Relaxed structures from a DFT study of Ga on As's site near the interface of HfO2 on GaAs(110)

They can include metastable forms and reference structures, such as a clean host or a free molecule. Learned potentials proposed many of the starting structures, and made any amorphous part.

A periodic cell (As47Ga49H4Hf39O78), relaxed in HSE06:
217
Lattice="11.3358 0 0 0 12.0234 0 -0.0142 0.5917 27.5038" pbc="T T T"
Ga 8.208 2.266 0.107
As 1.225 0.102 0.306
As 6.892 4.364 0.285
Ga 2.802 2.046 0.431
As 1.286 4.038 0.419
Ga 8.683 10.369 0.463
Ga 8.49 6.164 0.616
As 7.315 8.317 0.647
Ga 2.643 10.153 0.575
As 1.277 8.075 0.719
Ga 2.606 6.018 0.792
Ga 5.822 0.19 2.196
As 9.785 2.178 2.198
Ga 11.319 0.228 2.402
As 4.267 2.12 2.41
Ga 5.633 4.174 2.406
As 4.283 10.247 2.379
Ga 11.276 4.09 2.456
As 4.29 6.206 2.501
Ga 5.67 8.242 2.498
As 9.921 6.144 2.56
As 9.927 10.25 2.551
Ga 11.225 8.203 2.697
Ga 8.476 2.162 4.308
As 1.391 0.219 4.427
As 7.038 0.176 4.358
Ga 2.881 2.165 4.434
As 1.426 4.157 4.405
As 7.039 4.153 4.422
Ga 2.83 10.249 4.406
Ga 2.818 6.19 4.483
Ga 8.431 6.162 4.5
As 7.06 8.202 4.498
Ga 8.456 10.227 4.502
As 1.433 8.215 4.555
As 9.88 2.189 6.345
Ga 5.641 0.184 6.385
Ga 5.633 4.177 6.446
Ga 11.315 4.185 6.391
As 4.201 10.222 6.441
Ga 11.31 0.198 6.454
As 4.223 2.176 6.467
As 4.224 6.19 6.488
As 9.889 6.191 6.461
Ga 5.614 8.215 6.475
Ga 11.304 8.205 6.526
As 9.895 10.211 6.49
Ga 8.459 2.193 8.36
As 1.39 4.197 8.385
Ga 8.445 6.205 8.448
As 7.056 12.199 8.39
As 1.347 0.196 8.498
Ga 2.788 2.181 8.46
As 7.038 4.19 8.453
Ga 2.803 6.202 8.499
As 1.386 8.202 8.515
As 7.032 8.219 8.468
Ga 2.776 10.23 8.46
Ga 8.48 10.2 8.5
As 9.887 2.211 10.358
Ga 5.58 4.186 10.448
Ga 11.3 4.224 10.357
As 9.855 6.204 10.44
Ga 5.597 12.217 10.362
As 4.165 2.179 10.475
As 4.214 6.219 10.511
Ga 11.317 8.168 10.531
Ga 5.594 8.251 10.459
As 4.146 10.233 10.485
As 9.905 10.183 10.521
Ga 11.28 12.216 10.548
Ga 8.4 2.31 12.284
As 1.43 4.204 12.296
As 7.143 12.216 12.287
Ga 8.331 6.237 12.358
As 6.945 4.235 12.477
As 1.411 8.129 12.545
As 6.96 8.246 12.469
Ga 8.494 10.148 12.531
Ga 2.683 10.229 12.509
Ga 2.814 2.185 12.585
Ga 2.916 6.146 12.623
As 1.305 12.251 12.618
Ga 11.275 4.503 14.148
Ga 5.591 11.916 14.078
As 9.961 2.345 14.2
Ga 4.508 2.144 14.339
As 9.644 6.268 14.395
Ga 11.169 8.203 14.411
Ga 5.59 8.221 14.527
As 4.024 10.111 14.5
Ga 5.646 4.255 14.648
Ga 11.094 12.238 14.606
As 9.773 10.198 14.691
As 4.197 6.234 14.755
H 8.93 2.402 15.303
O 1.093 4.982 15.47
H 6.576 8.406 15.726
O 6.494 11.434 15.67
O 7.062 4.216 16.003
O 0.428 8.006 16.297
O 0.109 0.743 16.487
Hf 8.364 5.652 16.747
Hf 4.452 11.835 16.654
Hf 1.616 6.235 16.788
O 3.148 1.254 17.245
O 8.692 7.916 17.229
O 9.109 3.837 17.307
Hf 10.287 9.067 17.332
O 5.942 1.194 17.393
Hf 7.311 11.623 17.416
O 6.558 6.335 17.469
Hf 10.438 2.354 17.631
Hf 6.982 2.886 17.608
O 2.808 10.781 17.552
O 8.593 1.325 17.684
O 2.952 4.889 17.66
O 3.267 7.472 17.682
O 9.048 10.666 17.842
O 5.146 3.777 17.867
O 5.432 10.512 17.908
Hf 4.674 5.94 18.035
Hf 1.348 12.223 18.012
O 0.329 5.578 18.088
O 1.144 2.466 18.174
Hf 3.253 3.008 18.359
Hf 3.739 9.273 18.537
O 0.133 10.441 18.67
O 8.767 5.974 18.75
Hf 7.463 7.583 18.946
O 10.884 0.956 19.114
O 10.674 7.963 19.059
O 5.308 7.781 19.265
O 7.325 11.805 19.505
Hf 10.597 5.955 19.648
Hf 9.401 11.721 19.609
O 7.205 3.222 19.652
O 10.474 3.471 19.664
O 2.025 0.716 19.917
O 2.191 9.06 19.893
O 7.723 9.282 19.903
O 4.392 2.132 20.02
O 2.301 3.762 20.032
O 4.95 5.239 19.988
O 4.212 10.372 20.269
Hf 0.776 2.42 20.418
Hf 0.206 9.172 20.379
Hf 6.306 10.489 20.626
O 7.282 6.818 20.834
Hf 8.826 3.406 20.923
O 8.997 1.268 20.965
Hf 5.567 3.448 20.955
O 0.708 6.386 21.057
O 10.178 10.616 21.09
Hf 3.535 0.573 21.235
O 9.449 5.291 21.231
Hf 5.295 6.808 21.271
O 3.327 7.065 21.469
Hf 2.305 5.162 21.56
O 5.466 12.115 21.602
O 10.089 8.052 21.676
Hf 3.154 9.163 21.782
O 5.32 8.827 21.897
O 0.213 1.282 22.064
O 0.944 3.689 22.102
O 7.258 4.328 22.108
O 4.148 4.27 22.237
O 1.168 8.923 22.245
O 7.552 10.843 22.334
O 2.933 1.859 22.573
Hf 8.208 6.253 22.586
O 3.083 11.071 22.581
O 5.967 2.315 22.703
Hf 9.222 9.577 22.732
O 9.354 2.99 22.849
Hf 9.713 0.902 22.861
Hf 0.225 7.245 23.062
O 5.915 6.504 23.185
O 7.777 8.263 23.339
O 1.81 5.893 23.381
Hf 6.295 12.266 23.399
O 10.016 6.056 23.627
Hf 0.994 2.403 23.73
O 10.05 11.145 23.793
Hf 5.845 8.649 23.92
O 7.947 1.134 24.031
Hf 4.26 3.035 23.952
Hf 7.63 3.178 24.002
O 3.556 8.844 23.964
O 10.277 8.602 24.172
O 5.572 10.603 24.311
O 4.627 0.953 24.48
O 7.845 5.309 24.479
O 10.756 1.443 24.594
Hf 3.451 11.382 24.569
O 1.748 12.429 24.678
O 2.459 3.215 24.82
O 4.036 5.037 24.789
O 0.214 4.219 24.881
O 5.951 3.53 25.004
Hf 5.846 5.673 25.195
O 0.895 7.276 25.165
Hf 2.056 5.245 25.28
O 0.964 9.868 25.342
Hf 9.85 5.079 25.383
Hf -0.012 11.664 25.398
O 5.716 7.611 25.559
Hf 2.554 8.539 25.68
O 8.84 3.371 25.793
Hf 10.733 8.57 26.079
O 3.419 10.316 26.323
O 3.113 6.766 26.424
O 9.736 6.784 26.564
O 10.006 10.426 26.589
H 3.86 2.612 26.791
H 6.398 8.867 26.959
As 7.021 0.705 27.499

A periodic cell (As47Ga49H4Hf39O78), relaxed in HSE06:
217
Lattice="11.3358 0 0 0 12.0234 0 -0.0142 0.5917 27.5038" pbc="T T T"
As 7.027 0.107 0.006
Ga 8.17 2.28 0.086
As 6.854 4.379 0.252
As 1.261 0.105 0.353
Ga 2.817 2.052 0.441
As 1.302 4.036 0.406
Ga 8.694 10.371 0.458
Ga 8.485 6.158 0.598
As 7.32 8.317 0.642
Ga 2.684 10.155 0.581
As 1.327 8.066 0.738
Ga 2.638 5.997 0.778
Ga 5.834 0.191 2.21
As 9.777 2.177 2.187
Ga 11.316 0.228 2.417
As 4.28 2.122 2.42
Ga 11.28 4.084 2.436
Ga 5.642 4.176 2.399
As 4.301 10.245 2.4
As 9.919 6.137 2.549
As 4.3 6.203 2.508
Ga 5.682 8.238 2.496
As 9.931 10.243 2.554
Ga 11.232 8.194 2.688
Ga 8.481 2.159 4.301
As 1.388 0.216 4.441
As 7.043 0.173 4.374
Ga 2.878 2.164 4.432
As 7.043 4.149 4.424
As 1.418 4.153 4.401
Ga 2.824 10.243 4.407
Ga 2.811 6.185 4.473
Ga 8.437 6.155 4.495
As 7.065 8.195 4.5
Ga 8.458 10.22 4.502
As 1.425 8.209 4.559
As 9.873 2.182 6.347
Ga 5.632 0.177 6.388
Ga 5.628 4.17 6.444
Ga 11.31 4.175 6.388
As 4.191 10.214 6.446
Ga 11.305 0.193 6.46
As 4.216 2.171 6.472
As 4.217 6.181 6.479
As 9.884 6.181 6.466
Ga 5.606 8.207 6.463
Ga 11.296 8.198 6.526
As 9.891 10.206 6.497
Ga 8.444 2.182 8.354
As 1.376 4.185 8.392
Ga 8.432 6.193 8.447
As 7.036 12.192 8.403
As 1.336 0.192 8.51
Ga 2.781 2.174 8.463
As 7.024 4.18 8.463
Ga 2.789 6.19 8.48
As 1.374 8.191 8.518
As 7.023 8.21 8.456
Ga 2.761 10.222 8.46
Ga 8.464 10.197 8.495
As 9.858 2.2 10.359
Ga 11.28 4.206 10.36
As 9.835 6.187 10.446
Ga 5.577 8.244 10.433
Ga 5.581 12.199 10.38
As 4.154 2.168 10.489
Ga 5.567 4.174 10.463
As 4.201 6.209 10.489
Ga 11.284 8.16 10.517
As 4.124 10.219 10.492
As 9.889 10.179 10.519
Ga 11.266 12.212 10.556
Ga 8.375 2.285 12.288
As 1.389 4.189 12.316
As 7.128 12.188 12.312
Ga 8.323 6.238 12.373
As 6.943 8.237 12.438
As 6.93 4.232 12.516
Ga 2.843 6.154 12.543
As 1.354 8.129 12.539
Ga 8.494 10.125 12.535
Ga 2.656 10.212 12.512
Ga 2.802 2.182 12.594
As 1.292 12.245 12.63
Ga 5.586 11.86 14.111
As 9.937 2.31 14.19
Ga 11.211 4.472 14.162
Ga 4.492 2.073 14.367
As 9.587 6.239 14.44
Ga 11.16 8.138 14.452
Ga 5.57 8.208 14.479
As 3.995 10.085 14.507
Ga 5.476 4.271 14.593
Ga 11.097 12.215 14.627
As 4.087 6.273 14.681
As 9.768 10.177 14.71
H 8.889 2.395 15.271
O 0.986 4.919 15.529
H 6.592 8.275 15.653
O 6.419 11.28 15.721
O 0.499 7.933 16.313
O 6.579 4.521 16.402
O 0.113 0.684 16.49
Hf 4.463 11.757 16.722
Hf 8.248 5.767 16.828
Hf 1.714 6.136 16.77
O 8.972 3.841 17.207
O 8.741 7.953 17.199
O 3.112 1.138 17.272
O 5.95 1.188 17.31
Hf 10.376 9.086 17.32
Hf 7.423 11.675 17.349
O 3.084 4.619 17.38
O 8.557 1.357 17.477
O 2.835 10.659 17.548
Hf 7.017 2.854 17.641
Hf 10.405 2.301 17.666
O 6.562 6.688 17.665
Hf 4.863 5.603 17.782
O 3.486 7.226 17.79
O 9.102 10.675 17.925
Hf 1.287 12.088 18.046
O 5.459 10.573 18.099
O 1.075 2.367 18.203
O 0.55 5.58 18.209
O 5.158 3.584 18.326
Hf 3.15 2.871 18.387
Hf 3.665 9.119 18.573
O 0.293 10.257 18.58
O 8.785 5.986 18.739
Hf 7.653 7.796 19.018
O 10.738 0.804 19.075
O 10.524 7.925 19.072
O 7.25 11.901 19.401
O 5.513 8.361 19.462
O 7.308 3.147 19.633
O 10.444 3.432 19.615
Hf 10.618 5.905 19.635
Hf 9.223 11.618 19.835
O 1.962 0.682 19.931
O 5.071 5.472 19.85
O 2.185 8.807 19.888
O 2.254 3.768 19.981
O 4.326 2.031 20.065
O 7.888 9.534 20.055
Hf 6.047 10.434 20.197
O 3.904 10.452 20.244
Hf 0.226 9.018 20.387
Hf 0.734 2.369 20.465
Hf 5.529 3.51 20.699
O 7.378 6.939 20.812
O 9.014 1.297 21.004
Hf 8.836 3.408 20.985
O 0.712 6.486 21.009
O 10.351 10.529 21.088
Hf 3.523 0.501 21.221
O 9.504 5.291 21.235
Hf 5.358 6.983 21.193
Hf 2.296 5.201 21.506
O 3.394 7.076 21.51
O 5.496 11.914 21.502
O 10.065 8.006 21.732
Hf 3.129 9.176 21.836
O 5.297 8.982 21.901
O 4.138 4.271 22.045
O 7.261 4.395 22.043
O 0.132 1.306 22.108
O 0.927 3.708 22.062
O 1.163 8.916 22.275
O 8.044 11.28 22.45
O 2.862 1.845 22.518
O 5.975 2.317 22.507
Hf 8.248 6.327 22.564
O 3.082 11.073 22.657
Hf 9.32 9.647 22.764
O 9.348 3.006 22.898
Hf 9.603 0.861 22.972
O 5.965 6.605 23.105
Hf 0.221 7.245 23.096
O 1.771 5.874 23.328
O 7.79 8.411 23.305
Hf 6.364 12.321 23.261
O 10.019 6.051 23.639
Hf 0.963 2.414 23.728
Hf 4.246 3.063 23.765
O 10.259 11.141 23.831
Hf 5.865 8.722 23.896
Hf 7.598 3.261 23.969
O 3.589 8.847 23.973
O 7.888 1.257 24.144
O 10.303 8.596 24.213
O 5.662 10.685 24.246
O 4.676 1.023 24.362
O 7.824 5.374 24.457
O 4.017 5.121 24.596
Hf 3.53 11.455 24.589
O 10.759 1.449 24.661
O 2.495 3.243 24.743
O 1.807 12.467 24.729
O 5.883 3.581 24.894
O 0.224 4.225 24.887
Hf 5.808 5.73 25.111
Hf 2.081 5.257 25.236
O 0.95 7.272 25.166
Hf 9.856 5.088 25.391
O 1.014 9.857 25.396
Hf 0.067 11.691 25.441
O 5.718 7.655 25.524
Hf 2.61 8.552 25.696
O 8.801 3.427 25.794
Hf 10.78 8.588 26.111
O 3.482 10.34 26.329
O 3.164 6.745 26.416
O 9.763 6.788 26.576
O 10.04 10.431 26.617
H 3.852 2.619 26.785
H 6.399 8.862 26.957

A periodic cell (As47Ga49H4Hf39O78, charge -1, net moment 1 μB), relaxed in HSE06:
217
Lattice="11.3358 0 0 0 12.0234 0 -0.0142 0.5917 27.5038" pbc="T T T"
As 7.03 0.105 0.004
Ga 8.165 2.283 0.071
As 6.853 4.384 0.243
As 1.271 0.103 0.354
Ga 2.83 2.048 0.441
As 1.321 4.033 0.409
Ga 8.698 10.371 0.456
Ga 8.492 6.153 0.598
As 7.329 8.313 0.636
Ga 2.69 10.152 0.579
As 1.332 8.064 0.737
Ga 2.648 5.998 0.776
Ga 5.846 0.188 2.209
As 9.785 2.175 2.175
Ga 11.326 0.228 2.414
As 4.293 2.12 2.418
Ga 11.293 4.078 2.432
Ga 5.655 4.175 2.393
As 4.312 10.242 2.394
As 9.932 6.132 2.544
As 4.311 6.202 2.503
Ga 5.694 8.235 2.491
As 9.94 10.241 2.549
Ga 11.242 8.193 2.686
Ga 8.498 2.155 4.295
As 1.401 0.212 4.435
As 7.059 0.169 4.368
Ga 2.893 2.159 4.431
As 1.431 4.148 4.396
As 7.059 4.144 4.412
Ga 2.838 10.239 4.403
Ga 8.454 6.15 4.493
Ga 2.823 6.181 4.469
As 7.082 8.19 4.491
Ga 8.474 10.216 4.5
As 1.438 8.206 4.554
As 9.89 2.176 6.34
Ga 5.651 0.172 6.385
Ga 5.646 4.162 6.431
Ga 11.329 4.168 6.39
As 4.21 10.209 6.437
Ga 11.323 0.188 6.459
As 4.232 2.164 6.466
As 4.235 6.174 6.468
As 9.902 6.175 6.462
Ga 5.623 8.201 6.455
Ga 11.313 8.192 6.525
As 9.907 10.2 6.491
Ga 8.462 2.173 8.352
As 1.402 4.174 8.387
As 7.04 4.172 8.444
Ga 8.449 6.184 8.445
As 7.038 8.201 8.446
As 7.05 12.185 8.397
As 1.357 0.185 8.501
Ga 2.811 2.163 8.473
Ga 2.813 6.179 8.474
As 1.402 8.181 8.507
Ga 2.784 10.216 8.458
Ga 8.478 10.19 8.492
As 9.885 2.191 10.348
Ga 5.583 4.156 10.445
Ga 11.307 4.194 10.36
As 9.857 6.173 10.437
Ga 5.59 8.236 10.426
Ga 5.607 12.197 10.39
As 4.164 2.157 10.503
As 4.216 6.198 10.482
Ga 11.307 8.144 10.502
As 4.141 10.215 10.487
As 9.92 10.159 10.496
Ga 11.288 12.198 10.551
Ga 8.392 2.264 12.274
As 1.409 4.167 12.317
As 7.186 12.156 12.29
Ga 8.338 6.217 12.364
As 6.972 8.223 12.416
As 6.949 4.216 12.482
Ga 2.835 6.152 12.533
As 1.357 8.127 12.533
Ga 8.527 10.109 12.512
Ga 2.672 10.206 12.518
As 1.309 12.24 12.618
Ga 2.854 2.167 12.657
Ga 5.598 11.948 14.062
As 9.957 2.306 14.187
Ga 11.231 4.473 14.163
Ga 5.316 4.136 14.405
As 9.588 6.224 14.441
Ga 5.584 8.2 14.446
Ga 11.159 8.127 14.451
As 4.051 10.106 14.471
Ga 4.293 1.964 14.62
As 4.105 6.253 14.649
Ga 11.123 12.211 14.627
As 9.783 10.174 14.702
H 8.9 2.384 15.26
O 0.998 4.944 15.53
H 6.617 8.244 15.614
O 6.414 11.34 15.694
O 0.5 7.942 16.315
O 0.119 0.675 16.504
O 6.554 4.566 16.546
Hf 4.425 11.805 16.695
Hf 8.229 5.772 16.842
Hf 1.739 6.157 16.769
O 8.974 3.836 17.202
O 8.751 7.948 17.187
O 5.934 1.192 17.345
Hf 10.37 9.091 17.309
Hf 7.386 11.675 17.341
O 3.094 4.645 17.395
O 3.091 1.069 17.497
O 8.542 1.351 17.468
O 2.802 10.625 17.5
Hf 10.391 2.286 17.654
Hf 7.01 2.853 17.657
Hf 4.911 5.576 17.745
O 6.559 6.763 17.686
O 3.513 7.247 17.749
O 9.073 10.665 17.926
O 5.451 10.578 18.079
Hf 1.28 12.08 18.081
O 1.054 2.372 18.226
O 0.567 5.616 18.215
Hf 3.131 2.894 18.401
O 5.141 3.57 18.382
Hf 3.662 9.127 18.54
O 0.272 10.246 18.596
O 8.773 5.983 18.747
Hf 7.675 7.822 19.019
O 10.707 0.805 19.078
O 10.483 7.929 19.084
O 7.232 11.916 19.41
O 5.508 8.388 19.477
O 7.302 3.14 19.646
O 10.429 3.447 19.622
Hf 10.611 5.898 19.627
O 5.087 5.485 19.842
Hf 9.197 11.612 19.835
O 2.18 8.807 19.876
O 1.889 0.657 20.001
O 2.229 3.781 19.989
O 4.285 2.046 20.105
O 7.876 9.561 20.082
O 3.88 10.478 20.234
Hf 6.023 10.453 20.185
Hf 0.215 9.017 20.378
Hf 0.709 2.374 20.473
Hf 5.511 3.528 20.681
O 7.379 6.96 20.811
O 9.004 1.301 21.018
Hf 8.826 3.413 20.989
O 0.696 6.494 21.011
O 10.337 10.527 21.089
Hf 3.497 0.504 21.225
O 9.495 5.298 21.239
Hf 5.355 7.006 21.166
Hf 2.287 5.211 21.508
O 3.39 7.079 21.504
O 5.48 11.923 21.51
O 10.046 8.008 21.742
Hf 3.118 9.183 21.816
O 5.278 9.002 21.902
O 4.122 4.272 22.042
O 7.248 4.408 22.038
O 0.111 1.321 22.129
O 0.923 3.713 22.075
O 1.153 8.921 22.269
O 2.849 1.843 22.547
O 5.976 2.329 22.528
O 8.037 11.293 22.472
Hf 8.242 6.339 22.555
O 3.072 11.07 22.666
Hf 9.31 9.657 22.763
O 9.332 3.02 22.909
Hf 9.587 0.873 22.985
O 5.954 6.621 23.095
Hf 0.209 7.254 23.092
O 1.756 5.883 23.328
O 7.78 8.424 23.31
Hf 6.354 12.329 23.264
O 10.01 6.06 23.64
Hf 0.957 2.417 23.737
Hf 4.232 3.068 23.763
O 10.257 11.149 23.833
Hf 5.852 8.732 23.887
Hf 7.565 3.268 23.951
O 3.578 8.843 23.967
O 7.873 1.269 24.155
O 10.295 8.605 24.217
O 5.649 10.693 24.251
O 4.669 1.031 24.374
O 7.81 5.379 24.449
O 4.003 5.135 24.58
Hf 3.525 11.461 24.589
O 10.751 1.456 24.678
O 1.8 12.471 24.738
O 2.488 3.252 24.759
O 5.865 3.597 24.903
O 0.214 4.233 24.895
Hf 5.794 5.744 25.09
Hf 2.071 5.264 25.233
O 0.944 7.278 25.168
Hf 9.838 5.088 25.381
O 1.013 9.858 25.399
Hf 0.062 11.695 25.442
O 5.703 7.666 25.52
Hf 2.61 8.554 25.687
O 8.786 3.43 25.793
Hf 10.78 8.587 26.109
O 3.481 10.339 26.328
O 3.161 6.746 26.414
O 9.763 6.783 26.574
O 10.041 10.431 26.62
H 3.86 2.61 26.782
H 6.41 8.847 26.948

A periodic cell (As47Ga49H4Hf39O78, charge -1, net moment 1 μB), relaxed in HSE06:
217
Lattice="11.3358 0 0 0 12.0234 0 -0.0142 0.5917 27.5038" pbc="T T T"
Ga 8.21 2.271 0.099
As 1.235 0.102 0.303
As 6.893 4.369 0.279
Ga 2.816 2.044 0.429
As 1.305 4.038 0.422
Ga 8.69 10.371 0.464
Ga 8.497 6.162 0.617
As 7.325 8.317 0.644
Ga 2.649 10.152 0.572
As 1.28 8.076 0.716
Ga 2.615 6.022 0.79
Ga 5.836 0.187 2.196
As 9.795 2.177 2.191
Ga 11.333 0.229 2.401
As 4.282 2.117 2.408
Ga 5.646 4.173 2.406
As 4.294 10.244 2.373
Ga 11.291 4.086 2.454
As 4.302 6.205 2.498
Ga 5.682 8.24 2.497
As 9.939 10.248 2.548
As 9.934 6.14 2.557
Ga 11.236 8.2 2.698
Ga 8.495 2.158 4.306
As 1.405 0.214 4.423
As 7.055 0.171 4.353
Ga 2.898 2.16 4.436
As 7.055 4.148 4.418
As 1.44 4.152 4.404
Ga 2.846 10.244 4.405
Ga 2.833 6.185 4.484
Ga 8.449 6.156 4.501
As 7.077 8.197 4.494
Ga 8.473 10.221 4.503
As 1.447 8.21 4.552
As 9.897 2.183 6.341
Ga 5.662 0.178 6.383
Ga 0 4.176 6.397
Ga 5.655 4.168 6.45
As 4.221 10.215 6.434
Ga 11.329 0.191 6.456
As 4.242 2.168 6.465
As 4.246 6.18 6.484
As 9.906 6.182 6.46
Ga 5.633 8.207 6.475
Ga 11.323 8.196 6.53
As 9.914 10.203 6.487
Ga 8.479 2.185 8.364
As 1.418 4.185 8.383
As 7.074 12.19 8.384
As 1.369 0.188 8.492
Ga 2.822 2.169 8.475
As 7.053 4.18 8.458
Ga 2.832 6.187 8.504
Ga 8.463 6.193 8.454
As 1.418 8.187 8.507
As 7.049 8.207 8.466
Ga 2.8 10.222 8.46
Ga 8.497 10.189 8.501
As 9.917 2.204 10.351
Ga -0.002 4.213 10.362
As 9.882 6.189 10.437
Ga 5.624 12.213 10.371
As 4.175 2.164 10.497
Ga 5.596 4.163 10.467
As 4.232 6.204 10.521
Ga 0.014 8.148 10.525
Ga 5.608 8.24 10.463
As 4.166 10.227 10.482
As 9.943 10.156 10.502
Ga 11.3 12.202 10.546
Ga 8.415 2.29 12.27
As 1.456 4.177 12.302
Ga 8.34 6.21 12.348
As 7.209 12.18 12.254
As 6.96 4.215 12.49
As 1.431 8.121 12.547
As 6.986 8.229 12.461
Ga 8.527 10.127 12.507
Ga 2.704 10.226 12.517
Ga 2.924 6.132 12.642
As 1.323 12.245 12.607
Ga 2.869 2.164 12.662
Ga 5.616 12.035 14.024
Ga 11.285 4.494 14.139
As 9.977 2.331 14.198
As 9.649 6.257 14.39
Ga 11.173 8.197 14.405
Ga 5.598 8.229 14.514
As 4.092 10.157 14.46
Ga 4.353 2.074 14.566
Ga 5.598 4.151 14.635
Ga 11.121 12.228 14.6
As 9.786 10.191 14.682
As 4.229 6.219 14.754
H 8.937 2.378 15.297
O 1.086 5 15.467
O 6.522 11.523 15.627
H 6.595 8.409 15.707
O 7.045 4.193 16.018
O 0.422 8.01 16.299
O 0.107 0.736 16.5
Hf 4.406 11.91 16.61
Hf 8.349 5.63 16.731
Hf 1.618 6.252 16.777
O 8.681 7.921 17.222
O 9.118 3.835 17.297
Hf 10.269 9.075 17.32
O 3.124 1.206 17.443
O 5.917 1.19 17.432
Hf 7.257 11.601 17.399
O 6.553 6.337 17.465
O 2.761 10.765 17.503
Hf 10.424 2.335 17.616
Hf 6.963 2.874 17.614
O 8.577 1.319 17.707
O 2.948 4.91 17.659
O 3.27 7.491 17.668
O 5.412 10.505 17.84
O 9.014 10.663 17.834
O 5.143 3.786 17.912
Hf 4.668 5.955 18.026
Hf 1.333 12.216 18.043
O 0.344 5.597 18.096
O 1.119 2.477 18.193
Hf 3.241 3.031 18.366
Hf 3.729 9.308 18.492
O 8.76 5.969 18.737
O 0.098 10.443 18.673
Hf 7.462 7.585 18.93
O 10.858 0.964 19.125
O 10.651 7.966 19.059
O 5.305 7.779 19.26
O 7.296 11.807 19.511
Hf 10.587 5.953 19.638
Hf 9.366 11.73 19.589
O 7.194 3.229 19.662
O 10.458 3.49 19.675
O 2.175 9.082 19.879
O 7.702 9.281 19.907
O 1.967 0.695 19.974
O 4.367 2.144 20.049
O 2.286 3.771 20.035
O 4.919 5.252 20.002
O 4.208 10.385 20.24
Hf 0.754 2.429 20.417
Hf 0.185 9.182 20.368
Hf 6.293 10.495 20.632
O 7.274 6.818 20.826
Hf 8.814 3.412 20.922
O 8.973 1.276 20.972
Hf 5.553 3.465 20.952
O 0.693 6.389 21.061
O 10.149 10.624 21.082
Hf 3.516 0.589 21.238
O 9.434 5.302 21.231
Hf 5.286 6.833 21.25
O 3.314 7.078 21.468
Hf 2.3 5.171 21.557
O 5.446 12.113 21.617
O 10.074 8.06 21.678
Hf 3.136 9.174 21.753
O 5.302 8.847 21.892
O 0.19 1.298 22.074
O 0.939 3.698 22.107
O 7.243 4.336 22.113
O 4.128 4.265 22.247
O 1.154 8.932 22.237
O 7.541 10.854 22.344
O 2.915 1.859 22.595
Hf 8.196 6.263 22.577
O 3.074 11.07 22.577
O 5.956 2.321 22.707
Hf 9.21 9.587 22.727
Hf 9.696 0.911 22.859
O 9.342 3 22.854
Hf 0.215 7.253 23.052
O 5.897 6.517 23.176
O 7.763 8.273 23.334
O 1.801 5.903 23.38
Hf 6.284 12.273 23.403
O 10.005 6.067 23.624
Hf 0.983 2.41 23.73
O 10.045 11.153 23.79
Hf 5.829 8.657 23.914
O 7.935 1.144 24.037
Hf 4.245 3.037 23.956
Hf 7.612 3.186 23.994
O 3.547 8.853 23.96
O 10.264 8.61 24.172
O 5.564 10.609 24.317
O 4.616 0.955 24.487
O 7.831 5.318 24.475
O 10.746 1.45 24.601
Hf 3.443 11.38 24.561
O 1.739 12.428 24.678
O 2.446 3.221 24.83
O 4.023 5.043 24.787
O 0.202 4.23 24.885
O 5.939 3.539 25.007
Hf 5.834 5.683 25.181
O 0.887 7.283 25.163
Hf 2.045 5.252 25.277
O 0.959 9.871 25.341
Hf 9.835 5.087 25.373
Hf 11.316 11.671 25.392
O 5.707 7.619 25.556
Hf 2.549 8.543 25.671
O 8.829 3.379 25.789
Hf 10.731 8.575 26.073
O 3.415 10.317 26.319
O 3.109 6.772 26.42
O 9.736 6.785 26.562
O 10.005 10.431 26.589
H 3.871 2.607 26.787
H 6.412 8.864 26.952
As 7.029 0.705 27.498
